## HfZrO4 in Pc, vacancy of Hf next to a vacancy of O, an ordered alloy
HSE06 results
remark: v_Hf–v_O(-6) may not be converged
metastable (5−/6−) charge transition level above the VBM: 5.48 eV
metastable (5−/6−) charge transition level below the CBM: 0.10 eV

## CuInTeS in Cc, neutral S vacancy, S-rich
r2SCAN+rVV10 results
formation energy E_f: 2.42 eV

## (20-1)-oriented Sr2Cu2S3 surface in C2/m, #12, Cu-terminated, with S beneath
r2SCAN results
surface energy γ: 0.48 J/m^2

## beta-Si3N4 in P63/m, C on Si's site next to O on N's site
r2SCAN results
remark: the host may rearrange around O_N(0)
pair binding energy ((C_Si-O_N)^× formed from C_Si^× + O_N^×, energy released on pairing): 2.68 eV

## Mg2GaPN4 in Pmn21, neutral N vacancy, site 4b at 0.22 0.81 0.09, N-rich
r2SCAN results
defect formation energy without geometry optimisation: 4.18 eV
change in net magnetic moment: 1 Bohr magnetons

## α-Al2O3 in R-3c, #167, Zr_Al-Ge_Al
HSE06 results
remark: shallow levels aren't counted
q_max (most positive stable charge): 2 e

## Y2O2(CN2) in P-3m1, #164, interchange of one N atom and one O atom, charge: 0
r2SCAN results
formation energy of a close antisite pair: 3.19 eV

## BaMgTe2 in Pnma, #62, point defect v_Mg, in the growth environment that most promotes this defect
r2SCAN+rVV10 with HSE06 band edges results
E_f(q = +2, EF = E_VBM): 1.03 eV
E_f(q = +1, EF = E_VBM): 1.07 eV
E_f(q = 0, EF = E_VBM): 0.91 eV
E_f(q = -1, EF = E_VBM): 1.27 eV
E_f(q = -2, EF = E_VBM): 1.92 eV

## (100)-oriented Pb5Zr2Ti3O15 surface in Pmm2, #25, Zr2Ti3O10-terminated, with Pb5O5 beneath, from the bulk band edges
r2SCAN results
E_vac − E_CBM: 3.13 eV

## alphaII-VO(PO4), point defect Mo_V
r2SCAN+rVV10 with HSE06 band edges results
remark: further charges may be stable
number of unpaired electrons (q = +1): 0.00
number of unpaired electrons (q = 0): 1

## scheelite-type LaAsO4, point defect O_i
DD-RSH-CAM results
(2+/+) charge transition level above the VBM: 2.41 eV
(2+/+) charge transition level below the CBM: 5.62 eV
(+/0) charge transition level above the VBM: 2.55 eV
(+/0) charge transition level below the CBM: 5.47 eV
(0/2−) charge transition level above the VBM: 4.61 eV
(0/2−) charge transition level below the CBM: 3.42 eV

## UO3 in Pm-3m, #221, point defect W_U
r2SCAN with HSE06 band edges results
remark: The perfect crystal gains by a distortion that a defect or a carrier set off in another calculation, so it is probably unstable at 0 K, and these numbers are for the undistorted form
number of unpaired electrons (q = +3): 1
number of unpaired electrons (q = +2): 0.00
number of unpaired electrons (q = +1): 1
number of unpaired electrons (q = 0): 0.00

## (100)-oriented rock-salt NaCl surface, NaCl-terminated, with NaCl beneath, from the bulk band edges
HSE06 results
ionization potential (IP): 7.57 eV
expt.: NaCl (Fm-3m): ionisation energy = 8.54 eV (photoelectric threshold)

## diamond cubic Si, point defect Mg_Si, in the growth environment that most promotes this defect
r2SCAN with HSE06 band edges results
remark: further charges may be stable
E_f(q = 0, EF = E_VBM): 2.94 eV
E_f(q = -1, EF = E_VBM): 3.60 eV
E_f(q = -2, EF = E_VBM): 4.69 eV

## chalcopyrite BeSiAs2 in I-42d, (101) surface, ending in half a plane of As over Be
r2SCAN results
perpendicular relaxation of the outermost arsenic atoms away from the slab's central plane: -0.14 Å

## Ga4As3P in P-43m, #215, vanadium at the Ga position
r2SCAN with HSE06 band edges results
(0/−) charge transition level above the VBM: 1.27 eV
(0/−) charge transition level below the CBM: 0.40 eV

## β-KBiS2, point defect Ba_K, in the growth environment that most promotes this defect
r2SCAN+rVV10 with HSE06 band edges results
formation energy for EF in the middle of the band gap: -0.22 eV

## Mg4ZrAg in P4/mmm, (100) surface, ending in half a plane of Mg2Ag over Mg2Zr
r2SCAN results
directionally averaged tensile surface stress: 1.1 N/m

## Ge2Te3 in P-31m, #162, neutral point defect v_Ge, 2e site (0, 0, 0.17), under Ge-rich conditions
r2SCAN+rVV10 results
formation energy E_f: 1.39 eV

## AgIn2PSe2 in I-4m2, #119, point defect v_Ag, in the growth environment that most promotes this defect
r2SCAN+rVV10 with HSE06 band edges results
E_f(q = +1, EF = E_VBM): 1.50 eV
E_f(q = 0, EF = E_VBM): 0.95 eV
E_f(q = -1, EF = E_VBM): 1.01 eV

## RbNiBr3 in P63/mmc, (21-30) surface, ending in half a plane of Br over Br (out of RbBr), Rb (out of RbBr), half a plane of Br, 2 Ni, 2 Br, RbBr, RbBr, 2 Br and 2 Ni
r2SCAN+U+rVV10 results
surface energy γ: 0.25 J/m^2

## CuHg2AlS4 in I-4, interstitial H
HSE06 results
(+/0) charge transition level above the VBM: 1.33 eV
(+/0) charge transition level below the CBM: 0.00 eV

## (001)-oriented ScCu2 surface in I4/mmm, #139, Sc-terminated, with Cu beneath and, on the other side, Cu-terminated, with Cu beneath
r2SCAN results
average surface formation energy: 1.85 J/m^2
tensile surface stress averaged over both faces and all in-plane directions: 1.4 N/m

## (10-11)-oriented Hf2Al4C5 surface in R-3m, #166, Al-terminated, with C, Al, C and Al beneath and, on the other side, C-terminated, with Hf beneath
r2SCAN results
average surface formation energy: 3.00 J/m^2
tensile surface stress averaged over both faces and all in-plane directions: -0.9 N/m

## CdZn2Te3 in Cc, #9, vanadium at the Zn position, 4a position with (x, y, z) = (0.0, 0.25, 0.5)
r2SCAN+rVV10 with HSE06 band edges results
(+/0) charge transition level above the VBM: 0.82 eV
(+/0) charge transition level below the CBM: 1.19 eV

## Sr3Al2Ge4 in C2/m, #12, interchange of one Al atom and one Ge atom, charge: 0
r2SCAN results
formation energy of a close antisite pair: 1.08 eV

## HfO2 in P21/c, Fe migration by the interstitial mechanism, monoclinic, charge +3, unpaired electrons: 3
r2SCAN results
remark: If the spin changes on the way, to 5 unpaired electrons, the barrier in r2SCAN could be as low as 3.09 eV; If the spin changes on the way, to 5 unpaired electrons, the barrier in HSE06 could be as low as 2.86 eV
barrier to long-range migration in three dimensions: 3.42 eV

## (10-11)-oriented BaAg6F12 surface in R-3m, #166, terminated by Ag (out of AgF2), with 2 F (out of AgF2) and 2 F beneath
r2SCAN results
surface energy γ: 0.50 J/m^2

## (010)-oriented La2AgSi2 surface in C2/m, #12, La2AgSi2-terminated, with La2AgSi2 beneath
r2SCAN results
directionally averaged tensile surface stress: 0.7 N/m

## metavariscite (AlPO4·2H2O), (10-1)-oriented surface, terminated by H (out of OH), with O (out of AlPO3H), H, O (out of OH), H (out of OH), O, AlPO2H (out of AlPO3H), OH, O (out of OH) and AlPO3H beneath, from the bulk band edges
r2SCAN results
E_vac − E_CBM: 1.15 eV

## (011)-oriented γ-orthorhombic B surface, B-terminated, with B, B and B beneath
r2SCAN results
computed energy gap at the surface: 0.00 eV

## Sr2BN2F in Pnma, #62, neutral point defect v_F, F-rich regime
r2SCAN results
formation energy E_f: 6.80 eV